PBEsol ΔSCF on r²SCAN+rVV10 geometries run on Cu(111) (clean surface), surface Cu atom (bonded to 9 Cu, and to Al of the adsorbate; level with the adsorbate-free surface's top heavy atom; one of 2 alike) beside the adsorbed product of the step AlMe2(OiPr) → AlMe(OiPr)* + Me*, surface coverage 1.14 nm⁻² (remark: its lab check passed, but had no case like this; the product may have lower forms) finished: core-level Cu 2p3/2 binding energy (from the Fermi level, calibrated to one measured line) = 932.95 eV, core-level Cu 2p3/2 binding-energy shift (relative to the substrate's own line) = 0.14 eV